formula; system; functional; remark; result
slab model of the orthorhombic Pca21 Hf0.5Zr0.5O2 (010) surface (free-standing, 6 cation layers); polar axis c, Hf and Zr in alternate planes, with 2 H2O taken up on each face per 27 Å² cell; r2SCAN+rVV10; not checked against measurements; "projection of the mid-slab polar displacement onto its bulk direction, normalized by the bulk magnitude 107 %; in-plane cation–anion polar displacement magnitude δ∥ at the film center 0.310 angstrom; magnitude of the relative cation–anion displacement along the surface normal in the middle of the slab 0.000 angstrom"
slab model of the orthorhombic Pca21 HfO2 (111) surface (free-standing, 5 cation layers); polar axis c, 1×2 cell, with 3 × (F⁻ added on the positive face and O replaced by F on the negative face) per 90 Å² cell; r2SCAN+rVV10; not checked against measurements; "projection of the mid-slab polar displacement onto its bulk direction, normalized by the bulk magnitude 122 %; in-plane cation–anion polar displacement magnitude δ∥ at the film center 0.261 angstrom; polar displacement of cations relative to anions at the film center, toward the positive surface 0.238 angstrom"
slab model of the orthorhombic Pca21 ZrO2 (101) surface (free-standing, 8 cation layers); polar axis c, 1×2 cell, with 3 × (F⁻ added on the positive face and O replaced by F on the negative face) per 74 Å² cell; r2SCAN+rVV10; not checked against measurements; "projection of the mid-slab polar displacement onto its bulk direction, normalized by the bulk magnitude 137 %; in-plane cation–anion polar displacement magnitude δ∥ at the film center 0.252 angstrom; polar displacement of cations relative to anions at the film center, toward the positive surface 0.309 angstrom"